La$_2$BaTe$_3$ in P$\bar{3}$m1, No. 164 | PBEsol with spin–orbit coupling | resistivity at 300 K (a) 35 μΩ cm | resistivity at 300 K (c) 57 μΩ cm
Al$_3$Ga$_2$Ba$_3$ in P6$_3$/mmc, No. 194 | r2SCAN | resistivity at 300 K (a) 84 μΩ cm | resistivity at 300 K (c) 130 μΩ cm
Cu$_2$Y in Imma, No. 74 | r2SCAN | resistivity at 300 K (a) 22 μΩ cm | resistivity at 300 K (b) 37 μΩ cm | resistivity at 300 K (c) 41 μΩ cm
HgPd$_5$As in P4/mmm, No. 123 | PBEsol with spin–orbit coupling | resistivity at 300 K (a) 9.2 μΩ cm | resistivity at 300 K (c) 8.8 μΩ cm
SnCuSm in P6$_3$mc, No. 186 | r2SCAN | resistivity at 300 K (a) 26 μΩ cm | resistivity at 300 K (c) 80 μΩ cm
Zr5Sn3N in P63/mcm | r2SCAN | resistivity at 300 K (a) 110 μΩ cm | resistivity at 300 K (c) 52 μΩ cm
Au$_2$Th in P6/mmm, No. 191 | PBEsol with spin–orbit coupling | resistivity at 300 K (a) 24 μΩ cm | resistivity at 300 K (c) 18 μΩ cm
AlNb$_5$P$_2$ in I4/mcm, No. 140 | r2SCAN | resistivity at 300 K (a) 37 μΩ cm | resistivity at 300 K (c) 29 μΩ cm
NaBi in P4/mmm | PBEsol with spin–orbit coupling | resistivity at 300 K (a) 16 μΩ cm | resistivity at 300 K (c) 63 μΩ cm
α-diniobium carbide in Pnma, No. 62 | r2SCAN | resistivity at 300 K (a) 41 μΩ cm | resistivity at 300 K (b) 41 μΩ cm | resistivity at 300 K (c) 30 μΩ cm [experiment: Nb2C (hcp, P63/mmc): resistivity = 65 μΩ cm (298 K)]
Pd$_3$Ti$_2$ in Cmcm, No. 63 | r2SCAN | resistivity at 300 K (a) 63 μΩ cm | resistivity at 300 K (b) 45 μΩ cm | resistivity at 300 K (c) 44 μΩ cm
antiperovskite Pt$_3$SrP | PBEsol with spin–orbit coupling | resistivity at 300 K (a) 110 μΩ cm | resistivity at 300 K (c) 71 μΩ cm
CaAg2 in Imma | r2SCAN | resistivity at 300 K (a) 5.8 μΩ cm | resistivity at 300 K (b) 11 μΩ cm | resistivity at 300 K (c) 8.2 μΩ cm
Au$_4$Mg$_2$Ca in I4/mmm, No. 139 | PBEsol with spin–orbit coupling | resistivity at 300 K (a) 10 μΩ cm | resistivity at 300 K (c) 15 μΩ cm
Sc$_5$Ge$_3$S in P6$_3$/mcm, No. 193 | r2SCAN | resistivity at 300 K (a) 110 μΩ cm | resistivity at 300 K (c) 98 μΩ cm
CaZrNi2As2 in P63/mmc | r2SCAN | resistivity at 300 K (a) 26 μΩ cm | resistivity at 300 K (c) 130 μΩ cm
Cu$_8$Rh in I4/mmm, No. 139 | r2SCAN | resistivity at 300 K (a) 4.4 μΩ cm | resistivity at 300 K (c) 4.7 μΩ cm
HfTe4 in P4/mcc | r2SCAN | resistivity at 300 K (a) 65 μΩ cm | resistivity at 300 K (c) 140 μΩ cm
1T-RhTe2 in P-3m1 | PBEsol with spin–orbit coupling | resistivity at 300 K (a) 23 μΩ cm | resistivity at 300 K (c) 42 μΩ cm
CoZr$_6$As$_2$ in P$\bar{6}$2m, No. 189 | r2SCAN | resistivity at 300 K (a) 120 μΩ cm | resistivity at 300 K (c) 31 μΩ cm
MnBa$_3$N$_3$ in P6$_3$/m, No. 176 | PBEsol | resistivity at 300 K (a) 2300 μΩ cm | resistivity at 300 K (c) 78 μΩ cm
Ti$_5$Ge$_4$ in Pnma, No. 62 | PBEsol | resistivity at 300 K (a) 120 μΩ cm | resistivity at 300 K (b) 120 μΩ cm | resistivity at 300 K (c) 86 μΩ cm
D019 YAl3 in P63/mmc | r2SCAN | resistivity at 300 K (a) 23 μΩ cm | resistivity at 300 K (c) 9.2 μΩ cm
PdNi$_3$Y$_2$Ge$_4$ in P$\bar{4}$m2, No. 115 | r2SCAN | resistivity at 300 K (a) 20 μΩ cm | resistivity at 300 K (c) 30 μΩ cm